DFT results

compound  space group  functional  calculated Eg^dir − Eg (TASK) [eV]
BeSnP2  I-42d  TASK  0.22
wurtzite MgTe  P6_3mc  TASK  0.00
stannite CuZn2InS4  -  TASK  0.00
CuHg2InS4  I-42m  TASK  0.00
LiGe3SbSe5  R3m  TASK  0.04
garnet-type Cd3Ga2Ge3O12  -  TASK  0.03
LiCaSb  Pnma  TASK  0.00
AgRhS2  P2_1/m  TASK  0.22
Al4SiC4  P6_3mc  TASK  0.71
Cu2B2Te3Se  C2  TASK  0.06
ZnAlAsS  I212121  TASK  0.00
Cd2TeS  P3m1  TASK  0.00
KAlTe2  I4/mcm  TASK  0.06
CsSrI3  Cmcm  TASK  0.11
Ca3(PO4)2  R-3m  TASK  0.00
Sr2SnSe2S2  Ama2  TASK  0.04